Computed values

| formula | space group | system | theory | remark | result |
|---|---|---|---|---|---|
| ThRu2Ge2 | I4/mmm | - | DFT (r2SCAN) | - | density of states N(E) averaged over approximately E_F ± 0.2 eV 0.441 states/eV per atom |
| (110)-oriented intermetallic CoNiAl2 surface | P4/mmm | 4.0 Å thick layer | DFT (PBE) | - | density of states N(E) averaged over approximately E_F ± 0.2 eV 0.805 states/eV per atom |
| (11-20)-oriented SnCSi6 surface | R3m | 7.5 Å thick layer | r²SCAN+rVV10 | - | density of states N(E) averaged over approximately E_F ± 0.2 eV 0.196 states/eV per atom |
| β-Sn-type InSb | - | - | DFT (LDA) | - | density of states N(E) averaged over approximately E_F ± 0.2 eV 0.396 states/eV per atom; Fermi velocity averaged over the Fermi surface 12.25 10⁵ m/s |
| Pd | - | - | DFT (r2SCAN) | - | density of states N(E) averaged over approximately E_F ± 0.2 eV 1.995 states/eV per atom; Fermi velocity averaged over the Fermi surface 3.026 10⁵ m/s |
| HfNi2Si2 | I4/mmm | (100) surface, 9.3 Å film | WC | - | density of states N(E) averaged over approximately E_F ± 0.2 eV 0.699 states/eV per atom |
| (0001)-oriented intermetallic Nb2WMo2 surface | R-3m | 4.6 Å thick layer | DFT (r2SCAN) | - | density of states N(E) averaged over approximately E_F ± 0.2 eV 1.065 states/eV per atom |
| D019 Fe3Ga | P63/mmc | (0001) surface, 4.1 Å film | DFT (r2SCAN) | - | density of states N(E) averaged over approximately E_F ± 0.2 eV 0.829 states/eV per atom; spin polarization near E_F -54.24 %; largest local spin magnetic moment μ_spin 2.770 Bohr magnetons |
| ε-Cu3Sn | Pmmn | (100) surface, 6.4 Å film | DFT (PBEsol) | - | density of states N(E) averaged over approximately E_F ± 0.2 eV 0.387 states/eV per atom |
| intermetallic CaGa2 | P63/mmc | - | DFT (r2SCAN) | - | density of states N(E) averaged over approximately E_F ± 0.2 eV 0.093 states/eV per atom |
| strontium silicide (SrSi) | Cmcm | - | PBE+D4 | - | density of states N(E) averaged over approximately E_F ± 0.2 eV 0.371 states/eV per atom |
| HfTiGeSi3 | - | (100) film, about 9 Å thick (on the ordered crystal's own axes), with Sn for the outermost Ge | DFT (LDA) | - | density of states N(E) averaged over approximately E_F ± 0.2 eV 0.564 states/eV per atom |
| intermetallic CoNi2Cu2 | I4/mmm | - | DFT (PBEsol) | - | density of states N(E) averaged over approximately E_F ± 0.2 eV 1.331 states/eV per atom; spin polarization near E_F -67.14 %; largest local spin magnetic moment μ_spin 1.642 Bohr magnetons |
| copper tin oxide (CuSnO2) | P4mm | 2D sheet, 3-layer stack | rev-vdW-DF2 | doubtful | density of states N(E) averaged over approximately E_F ± 0.2 eV 0.302 states/eV per atom |
| (100)-oriented MoW2Ge2Si4 surface | Fmm2 | 6.9 Å thick layer | rev-vdW-DF2 | - | density of states N(E) averaged over approximately E_F ± 0.2 eV 0.665 states/eV per atom |
| (111)-oriented intermetallic Co3Cu surface | Pm-3m | 4.1 Å thick layer | DFT (PBE) | - | density of states N(E) averaged over approximately E_F ± 0.2 eV 0.890 states/eV per atom; largest local spin magnetic moment μ_spin 1.796 Bohr magnetons |
| (0001)-oriented hcp Ag surface | P63/mmc | 9.6 Å thick layer | SCC-DFTB (tight binding) | - | density of states N(E) averaged over approximately E_F ± 0.2 eV 0.362 states/eV per atom |
| platinum nickel silicide (PtNiSi2) | Pmc21 | (010)-oriented surface, 11.7 Å thick layer | DFT (r2SCAN) | - | density of states N(E) averaged over approximately E_F ± 0.2 eV 0.477 states/eV per atom |
| (0001)-oriented A7 Sb surface | - | 11.1 Å thick layer | DFT (LDA) | doubtful | density of states N(E) averaged over approximately E_F ± 0.2 eV 0.070 states/eV per atom |
| tungsten molybdenum nitride (WMoN2) | P3m1 | (11-20)-oriented surface, 8.7 Å thick layer | DFT (r2SCAN) | - | density of states N(E) averaged over approximately E_F ± 0.2 eV 0.525 states/eV per atom |
| (11-20)-oriented intermetallic CoPd surface | P-6m2 | 9.3 Å thick layer | DFT (PBEsol) | - | density of states N(E) averaged over approximately E_F ± 0.2 eV 1.223 states/eV per atom; spin polarization near E_F -79.04 %; largest local spin magnetic moment μ_spin 2.048 Bohr magnetons |
| (0001)-oriented intermetallic BaPb3 surface | R-3m | 14.2 Å thick layer | PBE+D3(BJ) | - | density of states N(E) averaged over approximately E_F ± 0.2 eV 0.423 states/eV per atom |
| (100)-oriented intermetallic PtNi6 surface | C2/m | 9.9 Å thick layer | DFT (LDA) | - | density of states N(E) averaged over approximately E_F ± 0.2 eV 1.669 states/eV per atom; spin polarization near E_F -72.15 % |
| L10 PtNi | P4/mmm | (110) surface, 7.6 Å film | DFT (PBE) | - | density of states N(E) averaged over approximately E_F ± 0.2 eV 2.115 states/eV per atom |
| Si3CGe2 | I-4m2 | - | rev-vdW-DF2 | doubtful | density of states N(E) averaged over approximately E_F ± 0.2 eV 0.063 states/eV per atom |
| intermetallic NiPd | - | film, in (110) orientation,, around 8 Å thick, {100} surface in the parent cubic setting | DFT (PBEsol) | - | density of states N(E) averaged over approximately E_F ± 0.2 eV 1.668 states/eV per atom; spin polarization near E_F -73.10 %; largest local spin magnetic moment μ_spin 0.880 Bohr magnetons |
| vanadium molybdenum nitride (VMoN2) | P-6m2 | (11-20)-oriented surface, 8.5 Å thick layer | DFT (LDA) | - | density of states N(E) averaged over approximately E_F ± 0.2 eV 0.583 states/eV per atom |
| lithium-intercalated graphite (LiC6) | - | (10-10)-oriented surface, 7.5 Å thick layer | MS2 | - | density of states N(E) averaged over approximately E_F ± 0.2 eV 0.256 states/eV per atom |
| CoPd5I2 | I4/mmm | - | DFT (LDA) | - | density of states N(E) averaged over approximately E_F ± 0.2 eV 1.404 states/eV per atom; spin polarization near E_F -55.05 %; largest local spin magnetic moment μ_spin 2.291 Bohr magnetons |
| (11-20)-oriented TiTaCAl surface | R3m | 4.6 Å thick layer | optB88-vdW | - | density of states N(E) averaged over approximately E_F ± 0.2 eV 0.615 states/eV per atom |
| palladium nickel silicide (PdNiSi2) | - | film, in (010) orientation,, thickness ≈ 11 Å, indices referred to the ordered cell, Sn substituted for the outermost Si | RPBE | - | density of states N(E) averaged over approximately E_F ± 0.2 eV 0.426 states/eV per atom |
| (110)-oriented intermetallic TiMoFe2 surface | P4/mmm | 8.3 Å thick layer | DFT (PBE) | - | density of states N(E) averaged over approximately E_F ± 0.2 eV 1.145 states/eV per atom; spin polarization near E_F -12.90 %; largest local spin magnetic moment μ_spin 1.307 Bohr magnetons |